Calculated properties

Formula & Case & Functional & Remark & Intrinsic barrier from the adsorbed state [eV] & ΔE_TS (relative to the separated reactants) [eV] \\
\hline
amorphous SiO2 with 4.1 OH per nm² & etch step (*O)3Si(OH) + HF(g) + NH3(g) → (*O)2SiF(OH) + *OH + NH3(g) (HF breaking the Si-O back bond, with NH3 as the proton's relay), at a site where one Si atom starts bonded to O at 1.60, O at 1.63, O at 1.64, O at 1.64 Å, 1.45 nm² cell & RPBE//r²SCAN+rVV10 & r2SCAN+rVV10 missed its lab check on barriers; a higher saddle may lie on the way; one patch of a glass that a learned potential made; one site of one small amorphous model; the saddle covers only a later part of the step; the surface is metastable, as it has a lower form & 1.28 & 0.08 \\